At the PBE level, Al4PAs3 in Pmm2 (-2.4% biaxial strain in the (001) plane, other dimensions held) shows a directionally averaged hole effective mass (harmonic mean) of 0.402 mₑ.
According to PBE, a 2D slab of germanium selenide (GeSe) (+0.8% in-plane uniaxial strain perpendicular to the shortest lattice vector) (remark: doubtful) has a directionally averaged hole effective mass (harmonic mean) of 1.760 mₑ.
At the r2SCAN level, PbAl2ZrO6 in R32 shows a directionally averaged hole effective mass (harmonic mean) of 1.283 mₑ.
According to PBE, MgZn3Se4 in Cm has a directionally averaged hole effective mass (harmonic mean) of 0.324 mₑ, a G$_{Hill}$ of 22.65 GPa, a polycrystalline Young's modulus (Hill) of 59.45 GPa, a Poisson's ratio ν$_{H}$ in the Hill approximation of 0.312 and a longitudinal acoustic velocity (polycrystalline average) of 4.273 km s⁻¹.
According to PW91, tetragonal F$_{5}$Li$_{3}$Na$_{2}$ in I4/mmm (under biaxial strain of +1.5% in the (001) plane) (remark: doubtful) has a directionally averaged hole effective mass (harmonic mean) of 3.485 mₑ.
At the PBE+D3 level, InB2P3 in R3 (+2% biaxial strain in the (11-20) plane, other dimensions held) shows a directionally averaged hole effective mass (harmonic mean) of 0.362 mₑ.
According to LDA, YNbO4 in P-4m2 (remark: doubtful) has a directionally averaged hole effective mass (harmonic mean) of 1.317 mₑ.
Experimentally, Se (trigonal, P3121) has a hole mass of 1.4 m_e (density-of-states). At the rev-vdW-DF2 level, trigonal selenium (Se) in P3$_{2}$21 (remark: doubtful) shows a directionally averaged hole effective mass (harmonic mean) of 0.670 mₑ.